Computed values

When an O atom (bonded to 2 In and 2 Zn; 2.45 Å from the defect) at an O vacancy holding one H (charge -1; as H on metal; the missing O was bonded to 1 In and 3 Zn; nearest metals In at 1.4 Å, Zn at 1.8 Å, Zn at 2.1 Å, Zn at 2.7 Å and Zn at 3.3 Å) in indium zinc oxide (amorphous, 1 In per 3 Zn) is calculated with DFT-r2SCAN (remark: not checked against measurements; a learned potential made the glass; it may ionize in a larger cell; metals trap two of the electrons, and in HSE06 such forms are almost never as stable as charge +1; without the cell's charged background, about 0.2 eV higher per unit of positive charge; with the core hole its sign may differ), the initial-state O 1s binding-energy shift (relative to its element's mean in the defect-free film) is -0.03 eV and the initial-state O 1s binding-energy shift (relative to the same atom without the defect) is -0.40 eV.
When an O atom (bonded to 1 In and 2 Ga; 3.36 Å from the defect) at interstitial H (charge +1; as a hydroxyl; nearest metals Ga at 2.4 Å, In at 2.7 Å, Ga at 3.3 Å, Zn at 3.5 Å and Ga at 3.7 Å) in InGaZnO4 (amorphous, low density, 4.75 g/cm³) is calculated with DFT-r2SCAN (remark: not checked against measurements; a learned potential made the glass; without the cell's charged background, about 0.2 eV higher per unit of positive charge; with the core hole its sign may differ), the initial-state O 1s binding-energy shift (relative to its element's mean in the defect-free film) is 0.93 eV and the initial-state O 1s binding-energy shift (relative to the same atom without the defect) is 0.82 eV.
When an O atom (bonded to 2 In, 1 Ga and 1 Zn; 3.67 Å from the defect) at interstitial H (charge +1; as a hydroxyl; nearest metals Zn at 2.2 Å, In at 2.6 Å, In at 2.7 Å, In at 2.8 Å and In at 2.9 Å) in amorphous multicomponent oxide with In, Ga and Zn cations in a mole ratio of 10:1:1 is calculated with DFT-r2SCAN (remark: not checked against measurements; a learned potential made the glass; without the cell's charged background, about 0.2 eV higher per unit of positive charge; with the core hole its sign may differ), the initial-state O 1s binding-energy shift (relative to its element's mean in the defect-free film) is -0.24 eV and the initial-state O 1s binding-energy shift (relative to the same atom without the defect) is 0.24 eV.
We ran DFT-r2SCAN on an O atom (bonded to 4 Zn; to 1 In and 3 Zn without the defect; 3.00 Å from the defect) at an O vacancy holding one H (charge -1; as H on metal; the missing O was bonded to 1 Ga and 3 Zn; nearest metals Ga at 1.7 Å, Zn at 2.0 Å, Zn at 2.5 Å, Zn at 2.6 Å and Zn at 3.3 Å) in amorphous multicomponent oxide with In, Ga and Zn cations in a mole ratio of 1:1:4 (remark: not checked against measurements; a learned potential made the glass; it may ionize in a larger cell; metals trap two of the electrons, and in HSE06 such forms are almost never as stable as charge +1; includes a lasting rearrangement of the glass; without the cell's charged background, about 0.2 eV higher per unit of positive charge; with the core hole its sign may differ) and found that its initial-state O 1s binding-energy shift (relative to its element's mean in the defect-free film) is 0.11 eV and its initial-state O 1s binding-energy shift (relative to the same atom without the defect) is 0.33 eV.
When an O atom (bonded to 2 Ga and 1 Zn; 3.53 Å from the defect) at an O vacancy (charge +2; the missing O was bonded to 2 In and 2 Zn; nearest metals Zn at 2.2 Å, Zn at 2.7 Å, In at 2.9 Å, Ga at 3.1 Å and Ga at 3.1 Å) in amorphous multicomponent oxide with In, Ga and Zn cations in a mole ratio of 3:1:1 is calculated with DFT-r2SCAN (remark: not checked against measurements; a learned potential made the glass; without the cell's charged background, about 0.2 eV higher per unit of positive charge; with the core hole its sign may differ), the initial-state O 1s binding-energy shift (relative to its element's mean in the defect-free film) is 0.19 eV and the initial-state O 1s binding-energy shift (relative to the same atom without the defect) is 0.03 eV.
We ran DFT-r2SCAN on an O atom (bonded to 1 In and 2 Ga; 3.67 Å from the defect) at interstitial H (charge -1; as a hydroxyl; nearest metals Ga at 2.5 Å, In at 2.6 Å, Ga at 2.7 Å, In at 2.7 Å and In at 3.5 Å) in amorphous In-Ga oxide (In:Ga = 1:2) (remark: not checked against measurements; a learned potential made the glass; metals trap two of the electrons, and in HSE06 such forms are almost never as stable as charge +1; includes a lasting rearrangement of the glass; without the cell's charged background, about 0.2 eV higher per unit of positive charge; with the core hole its sign may differ) and found that its initial-state O 1s binding-energy shift (relative to its element's mean in the defect-free film) is 0.19 eV and its initial-state O 1s binding-energy shift (relative to the same atom without the defect) is 0.20 eV.
When an O atom (bonded to 4 In; 2.58 Å from the defect) at an O vacancy holding one H (charge -1; as H on metal; the missing O was bonded to 2 In and 1 Ga; nearest metals In at 2.0 Å, In at 2.0 Å, In at 3.4 Å, In at 3.4 Å and In at 3.5 Å) in indium gallium oxide (amorphous, 3 In per 1 Ga) is calculated with DFT-r2SCAN (remark: not checked against measurements; a learned potential made the glass; metals trap two of the electrons, and in HSE06 such forms are almost never as stable as charge +1; without the cell's charged background, about 0.2 eV higher per unit of positive charge; with the core hole its sign may differ), the initial-state O 1s binding-energy shift (relative to its element's mean in the defect-free film) is 0.04 eV and the initial-state O 1s binding-energy shift (relative to the same atom without the defect) is -0.19 eV.
We ran DFT-r2SCAN on an O atom (bonded to 1 Ga and 3 Zn; 2.73 Å from the defect) at an O vacancy (charge 0; the missing O was bonded to 1 Ga and 3 Zn; nearest metals Zn at 1.5 Å, Zn at 1.6 Å, Zn at 1.9 Å, Ga at 2.6 Å and Zn at 3.1 Å) in amorphous In-Ga-Zn oxide (In:Ga:Zn = 1:3:6) (remark: not checked against measurements; a learned potential made the glass; includes a lasting rearrangement of the glass; with the core hole its sign may differ) and found that its initial-state O 1s binding-energy shift (relative to its element's mean in the defect-free film) is 0.06 eV and its initial-state O 1s binding-energy shift (relative to the same atom without the defect) is 0.52 eV.